First-principles data

potassium scandium molybdate (KScMo2O8) (P-3m1) by r²SCAN -> conduction-band effective mass 1.40 m_e
Pd7Y (Fm-3m) by r²SCAN -> imaginary dielectric function ε_2 (interband only) at 0.5 eV 112, imaginary dielectric function ε_2 (interband only) at 0.75 eV 58, imaginary dielectric function ε_2 (interband only) at 1 eV 50, imaginary dielectric function ε_2 (interband only) at 1.25 eV 29, imaginary dielectric function ε_2 (interband only) at 1.5 eV 18, imaginary dielectric function ε_2 (interband only) at 2 eV 13
Rb3SeF7 (P4/mbm) by r²SCAN -> energy separation ΔE to the next valence band 0.00 eV
BaRhPdAs2 (I-4m2) by r²SCAN -> imaginary dielectric function ε_2 (interband only) at 3 eV 7.0, imaginary dielectric function ε_2 (interband only) at 5 eV 6.9
Cs2GeSe4 (C2/m) by r2SCAN+rVV10 -> single-crystal elastic constant C46 -0.9 GPa
In2AuMg6 (P-62m) by r²SCAN -> DOS at E_F with SOC 0.35 per eV per atom
La2Co3NiAs4 (P-4m2) by r²SCAN -> plasma frequency ω_p 3.41 eV, Fermi velocity v_F (rms) 4.14 ×10⁵ m/s, product of electrical resistivity ρ and carrier mean free path λ 18.5 ×10⁻¹⁶ Ω m², minimum plasma frequency 1.42 eV, maximum plasma frequency 4.05 eV, ρλ product along the best axis 13.1 ×10⁻¹⁶ Ω m²
Sn2Ni4MgY (R-3m) by r²SCAN -> principal EFG component V_zz at the Sn site 10.2 ×10²¹ V/m², η_Q(Sn) 0.00
C15H15CuNO5 (P21) by r2SCAN+rVV10 -> N_v at 300 K 8.1e+20 cm^-3, VB1–VB2 splitting in the spin channel of the VBM 0.00 eV, ΔE to VB top of opposite spin 0.08 eV
Pt2Ge3 (R-3c) by r²SCAN -> absorptive part ε_2 of the interband dielectric function averaged from 800 to 2500 nm 45
NpEuN3 (Imma) by HSE06 -> calculated E_g (direct) 0.47 eV
ZnSrSbH (P4/nmm) by r²SCAN -> threshold photon energy ħω_ib for interband absorption 2.14 eV, opaque-surface solar absorptance α_sol 64 %, visible light transmission (VLT) through a 10 nm film 46 %, spectral extent of optical hyperbolicity 0.00 eV, absorptive part ε_2 of the interband dielectric function averaged from 800 to 2500 nm 0.03
ScGeTe (P4/nmm) by r²SCAN -> DOS at E_F with SOC 0.49 per eV per atom
Pb(PF6)F (P-1) by r2SCAN+rVV10 -> m_h* (2° from a) 3.2 m_e, effective hole mass 8° away from the [011] direction 6.2 m_e
Al4ZnPd3Ca2 (P-4m2) by r²SCAN -> imaginary dielectric function ε_2 (interband only) at 0.5 eV 119, imaginary dielectric function ε_2 (interband only) at 0.75 eV 53, imaginary dielectric function ε_2 (interband only) at 1 eV 37, imaginary dielectric function ε_2 (interband only) at 1.25 eV 24, imaginary dielectric function ε_2 (interband only) at 1.5 eV 16, imaginary dielectric function ε_2 (interband only) at 2 eV 10
Cs3NaPt2(CN)8·3H2O (C2/c) by r2SCAN+rVV10 -> avg. Bader vol. (Cs) 36.0 Å^3, avg. Bader vol. (Na) 8.5 Å^3, avg. Bader vol. (Pt) 20.6 Å^3, avg. Bader vol. (C) 10.8 Å^3, avg. Bader vol. (O) 20.1 Å^3, avg. Bader vol. (N) 20.8 Å^3
Rb2LiCrS4 (Fddd) by r2SCAN+rVV10 -> μ_0M_s 0.055 T, spin polarization at E_F 100 %
schafarzikite-type zinc antimonite by r2SCAN shifted to the HSE06 gap -> refractive index n (λ → ∞) 2.10, electronic contribution to the dielectric constant 4.42, refractive index n (λ = 589 nm) 2.18, optical birefringence (λ → ∞) 0.046, refractive-index anisotropy at 589 nm 0.056, Abbe number 19
C14H12Br2S3 (P21212) by r2SCAN+rVV10 -> energy above the hull (EAH) 143 meV atom⁻¹, cohesive energy per atom 4.78 eV per atom, mass density 1.90 g/cm^3
GaAgP2O7 (P21/c) by r²SCAN -> shortest P–O distance 1.49 Å, shortest Ga–O distance 1.90 Å, shortest Ag–O distance 2.40 Å
Mg2BiO4 (Fd-3m) by r²SCAN -> B_0 134 GPa
AlFeMgO4 (Imma) by r2SCAN+U -> calculated energy gap 3.12 eV
AlNiCu2 (Pmmn) by r²SCAN -> volume 11.6 Å^3/atom
C14H12BBrN2O2 (C2/m) by r2SCAN+rVV10 shifted to the HSE06 gap -> refractive index n (λ → ∞) 1.82, electronic contribution to the dielectric constant 3.30, refractive index n (λ = 589 nm) 1.88, optical birefringence (λ → ∞) 0.455, refractive-index anisotropy at 589 nm 0.520, Abbe number 19